Simulation summary

We ran HSE06 hybrid DFT on an O vacancy with 2 neighboring O replaced by 2 N, near the a-La2O3/a-SiO2 interface (1.8 Å deep in a-La2O3, measured from interface 1) (remark: one site in one model; involves a charge at which two N have bonded as N2 or its anion; the defect moves or rebonds away from this site) and found that its net spin moment (charge state +1) is 1 μB and its largest Hirshfeld spin of one atom, on La (charge state +1) is 0.23 μB.
When the Sc-Al pair (Sc_Hf–Al_Hf) in monoclinic hafnium dioxide (space group P21/c) (charge -1, spin 1/2, about C1 symmetry, nucleus: O with 3 Hf at 2.10 to 2.14 Å and 1 O at 2.16 Å, 2.16 Å from the atom with the most spin) is calculated with HSE06 hybrid DFT (remark: this charge is never the stable one), the net p spin on the atom (in its PAW sphere) is 0.307 electrons.
We ran rev-vdW-DF2 on adsorbed CH2CHCH(CH2)O on Rh(100) (remark: this method missed its lab check) and found that its formation energy (against CH4(g), H2O(g) and H2(g)) is 3.06 eV.
When an O atom (neighbours Ga at 1.88 Å (which has 5 O), Ga at 1.96 Å (5 O), In at 2.19 Å (6 O), In at 2.33 Å (6 O)) in amorphous indium gallium oxide with an atomic In:Ga ratio of 1:5 (defect-free, melt-quenched sample 4, broadened by 1 eV, energy scale aligned to the experimental peak of ZnO) is calculated with r2SCAN with half a core hole (remark: such values missed their lab check; a learned potential made the glass), the onset of the O K-edge absorption (where the cross-section reaches 0.25 Mb) is 532.76 eV, the centroid of the O K-edge absorption (over 528 to 548 eV) is 539.25 eV, the peak energy of the O K-edge absorption (1st of 4 peaks) is 534.4 eV, the peak energy of the O K-edge absorption (2nd of 4 peaks) is 537.1 eV, the peak energy of the O K-edge absorption (3rd of 4 peaks) is 539.2 eV and the peak energy of the O K-edge absorption (4th of 4 peaks) is 541.2 eV.
When the 15 O atoms (those within 4 Å of the defect) at an O vacancy holding two H (charge 0; as two H on metals; the missing O was bonded to 2 Ga and 1 Zn; nearest metals Ga at 1.7 Å, Ga at 2.0 Å, Zn at 2.4 Å, Zn at 3.0 Å and Zn at 3.3 Å) in amorphous gallium zinc oxide with an atomic Ga:Zn ratio of 1:1 is calculated with r2SCAN meta-GGA (remark: not checked against measurements; a learned potential made the glass), the mean initial-state O 1s binding-energy shift (relative to the same atoms without the defect) is -0.04 eV.
We ran r2SCAN + T-matrix and Boltzmann transport on Si replacing Zn in sphalerite zinc telluride (1×10²⁰ cm⁻³ neutral defects, silicon relaxed off-site into a vacancy–interstitial-like configuration) (remark: this method missed its lab check) and found that its mean phonon-defect scattering rate from the mass change alone (0.5 THz) is 0.0077 ns⁻¹, its mean phonon-defect scattering rate from the mass change alone (1 THz) is 0.19 ns⁻¹, its mean phonon-defect scattering rate from the mass change alone (1.5 THz) is 2.4 ns⁻¹ and its mean phonon-defect scattering rate from the mass change alone (2 THz) is 9.7 ns⁻¹.
We ran HSE06 hybrid DFT on Ge on Al's site next to S on N's site in wurtzite AlN (space group P63mc) (charge +1, spin 1/2, about Cs symmetry, nucleus: Al with 4 N at 1.89 to 1.90 Å, 3.33 Å from the atom with the most spin) (remark: this charge is never the stable one; the isotropic part lacks core polarization) and found that its isotropic ²⁷Al hyperfine coupling a is 33.4 MHz and its axial ²⁷Al hyperfine coupling b (A∥ = a + 2b) is 2.48 MHz.
When the gas-phase reaction HCl + Si(OH)(OSiH3)3 → H2O + SiCl(OSiH3)3 (second reactant: a molecular model of a lone silanol; surface modeled: silica) is calculated with ωB97X-D3(BJ), the reaction entropy at 298 K and 1 bar is -1.9 J/(mol K).
When an In atom (bonded to 6 O; 3.41 Å from the defect) at interstitial H (charge +1; as a hydroxyl; nearest metals Ga at 2.4 Å, Ga at 2.5 Å, Ga at 2.9 Å, Ga at 2.9 Å and In at 3.4 Å) in amorphous indium gallium zinc oxide with an atomic ratio of In:Ga:Zn = 2:3:1 is calculated with r2SCAN meta-GGA (remark: such values missed their lab check, which had only other elements; a learned potential made the glass), the quadrupole coupling C_Q of ¹¹⁵In is 152 MHz and the field-gradient asymmetry η is 0.16.
When CH2 on the (0001) surface of ruthenium precovered with 9.8 CO species per nm² (slab cell with a surface area of 1.02 nm²) is calculated with RPBE//rev-vdW-DF2 (remark: the same calculation in rev-vdW-DF2 missed its lab check on clean surfaces), the formation energy (against CH4(g) and H2(g)) is 1.38 eV and the change in adsorption energy from the clean surface (positive if weaker) is 0.44 eV.
We ran harmonic transition-state theory on rev-vdW-DF2 on the reaction (CH3)2NNH2* → N(CH3)2* + NH2* on Ir(111) precovered with 1.9 hfac per nm² (1.61 nm² cell, hfac: hexafluoroacetylacetonate) (remark: this method missed its lab check on clean surfaces' barriers; may be too fast, as any rise to the separated fragments isn't counted) and found that its log10 of the forward rate constant in s⁻¹ (200 °C) is 11.0, its log10 of the forward rate constant in s⁻¹ (300 °C) is 11.5 and its log10 of the forward rate constant in s⁻¹ (400 °C) is 11.8.
When the reaction HfCp(NH)Cl2* → HfCpNCl2* + H* on Hf/N-terminated HfN(100) is calculated with rev-vdW-DF2 (remark: this method missed its lab check; the barrier may be too low, as DFT didn't follow the whole path), the activation barrier from the adsorbed reactant is 1.51 eV.
When gaseous CrCp(OH) (name: (cyclopentadienyl)(hydroxo)chromium) is calculated with ωB97M-V without VV10//ωB97X-D3(BJ), the dipole moment is 1.58 D.
When La solute in hafnium diboride (space group P6/mmm) (element-rich limits at μi = μi(pure element) or where a vacancy formation energy reaches zero, other compounds neglected) is calculated with RPBE on r2SCAN geometries (remark: the same calculation in r2SCAN missed its lab check; may not be converged with the cell's size; this route is in doubt), the equilibrium activation energy of diffusion by Hf vacancies, from its most stable site (Hf-rich) is 10.41 eV and the equilibrium activation energy of diffusion by Hf vacancies, from its most stable site (B-rich) is 7.48 eV.
When the etch step (*Ge)(*Si)(*SiH)GeH + HF(g) → (*Si)(*SiH)GeHF + *GeH (HF breaking the Ge-Ge back bond) on Si0.5Ge0.5(100)-(2×1), with one H on each dimer atom (at the Ge that starts bonded to H at 1.54, Si at 2.40, Si at 2.46 and Ge at 2.44 Å, whose 2.44 Å bond breaks, 1.22 nm² cell) is calculated with transition-state theory on r2SCAN+rVV10 (remark: this method missed its lab check on barriers; one random arrangement of the alloy), the log10 of the rate of crossing the barrier in s⁻¹ (from the gas at 1 Torr, per free site, 25 °C) is -21.4, the log10 of the rate of crossing the barrier in s⁻¹ (from the gas at 1 Torr, per free site, 250 °C) is -10.9, the log10 of the rate of crossing the barrier in s⁻¹ (from the gas at 1 Torr, per free site, 600 °C) is -5.2, the log10 of the rate constant of crossing the barrier in s⁻¹ (from the adsorbed state, 25 °C) is -16.0 and the log10 of the rate constant of crossing the barrier in s⁻¹ (from the adsorbed state, 250 °C) is -4.0.
We ran DFT (PBEsol) on the band of the rock of CH3 bonded to N (mixed with the antisymmetric N-C stretch of CH3 bonded to N; the 4th highest in wavenumber of 4 such; one mode per cell) at the reacting site before the step O-H* + O-SiMe2(NMe2)* → (O)2SiMe2* + HNMe2 (earlier: SiMe2(NMe2)2 binds at O-H and loses NMe2 as HNMe2) on amorphous InGaZnO4 slab bearing 6.9 OH per square nanometer of surface (1.2 nm² per periodic cell) (remark: not checked against measurements; one small patch, and a learned potential made the glass; rough, from few k-points) and found that its infrared intensity (per cell, summed over both in-plane directions) is 19 km/mol.